DFT results

## amorphous InZnO_x (In/Zn = 1/3), O atom (of a hydroxyl; neighbours Zn at 1.97 Å (which has 5 O), In at 2.10 Å (6 O); H at 1.011 Å; 1.01 Å from the defect) at interstitial H (charge +1; as a hydroxyl; nearest metals Zn at 2.3 Å, In at 2.5 Å, Zn at 2.7 Å, Zn at 2.7 Å and Zn at 2.8 Å), spectral broadening 1 eV, measured ZnO peak used as the energy calibration standard
LAK with a full core hole on r2SCAN geometries results
remark: such values missed their lab check; a learned potential made the glass; includes a lasting rearrangement of the glass
onset of the O K-edge absorption (where the cross-section reaches 0.25 Mb): 533.10 eV
centroid of the O K-edge absorption (over 528 to 548 eV): 539.56 eV
peak energy of the O K-edge absorption (the only peak): 539.3 eV

## amorphous HfO2 surface bearing 6.7 OH groups per nm², HfI4 adsorbed on a full inhibitor layer of aniline (bound by aniline + OH* → C6H6N* + H2O; 4.2 per nm²), less one molecule per cell,, 10 Pa gas pressure, 1.19 nm² cell
transition-state theory on ωB97M-V//r2SCAN+rVV10 results
remark: not checked against measurements; one patch of a glass that a learned potential made; with estimated vibrations
log10 of the equilibrium fractional coverage by the intact molecule, ignoring reactions (250 °C): -6.2

## GaSb-I, Mn incorporated on the Ga sublattice (Mn_Ga)
HSE06 results
remark: this method missed its lab check
highest stable charge: 0.00 e
lowest stable charge: -1 e

## the gas-phase reaction CoCp(CO)2 + C6H5OH → Co(OC6H5)(CO)2 + CpH, second reactant: a molecular model of a phenolic hydroxyl; surface modeled: an oxidised carbon mask, or a resist
ωB97X-D3(BJ) results
activation entropy at 298 K and 1 bar (from separated reactants, singlet path): -179.8 J/(mol K)
zero-point contribution to the activation enthalpy (from separated reactants, singlet path): -12.5 kJ/mol

## CoSi2 [Fm-3m, cubic], (311) facet, outer planes as cut: Si/Si/Co/Si at depths of 0.0/0.8/1.2/1.6 Å
RPBE//rev-vdW-DF2 results
remark: not checked against measurements
work function: 4.63 eV
experiment: CoSi2 (Fm-3m): work function 4.4 eV (approximate mid-value of reported values)

## amorphous In-Ga-Zn oxide (In:Ga:Zn = 1:3:2), O atom (bonded to 2 Ga and 1 Zn; 3.06 Å from the defect) at an O vacancy (charge 0; the missing O was bonded to 3 Ga; nearest metals Ga at 1.4 Å, Ga at 1.7 Å, Ga at 1.9 Å, Zn at 3.5 Å and Zn at 3.5 Å)
r2SCAN results
remark: such values missed their lab check; a learned potential made the glass
quadrupole coupling C_Q of ¹⁷O: 6.49 MHz
field-gradient asymmetry η: 0.05

## AlAs [F-43m, cubic], Ca_Al at the ISF on the (111) plane, q = -1
r2SCAN results
Bader charge of Ca (on the site nearest the fault plane): 1.42 e
distance from Ca to its nearest atom (on the site nearest the fault plane): 2.753 Å
Bader charge of Ca (far from the fault): 1.41 e
distance from Ca to its nearest atom (far from the fault): 2.744 Å

## Ge-Ge bond breaking by NH3 in aqueous germanium etching (cluster model Ge(GeH3)(OH)2-GeH3), 3 extra explicit H2O, [etchant] = 1 M, direct route, no adduct
ωB97M-V/SMD//B3LYP-D4 results
remark: this method missed its lab check; ωB97M-V's barriers for Ge and SiGe are far above those from measured etch rates
Gibbs energy barrier at 25 °C (largest rise from the reactants or any minimum reached first): 131.7 kJ/mol
log10 of the Eyring rate per bond in s⁻¹ (25 °C, 1 mol/L of etchant): -10.3
log10 of the second-order Eyring rate constant per bond in L mol⁻¹ s⁻¹ (25 °C, dilute limit): -10.3

## Si4O5N2-covered Si(001), Si atom (bonded to 2 O at 1.63 to 1.65 Å and 2 Si at 2.39 to 2.50 Å; 2.7 Å from the defect's centre; 0.5 Å into the Si from the interface) at interstitial H (charge -1; 0.7 Å into the Si from the interface) in a stack
HSE06 ΔSCF results
remark: atoms' shifts narrowly missed their lab check; one small model of the interface; the frozen core made Si's shifts 12% too large in test molecules
core-level Si 2p binding-energy shift (relative to the same atom without the defect): -0.76 eV

## Al7InN8 [Cm, monoclinic], Mg incorporated on the In sublattice (Mg_In), ordered compound, μi set to the pure elements
r2SCAN with HSE06 band edges results
remark: not checked against measurements
formation energy with Fermi level in mid gap: -1.43 eV
most stable charge with Fermi level in mid gap: -1 e

## SiMe3Cl adsorbed on fluorinated β-Ga2O3(010), with 2.9 terminal F and 8.7 bridging F per nm², coverage 0.73 per nm², intact
ωB97M-V//r2SCAN+rVV10 results
remark: not checked against measurements; the surface is metastable, as it has a lower form; at best metastable, as a reacted form is lower in r2SCAN+rVV10
adsorption energy (negative if bound): -1.03 eV

## Gd-doped wurtzite GaN with Gd on 33.3% of cation sites, (0001) film, -2% epitaxial strain, one Ga32Gd16N48 SQS supercell
r2SCAN+rVV10 results
remark: not checked against measurements
longitudinal sound speed along c at open circuit: 6.06 km/s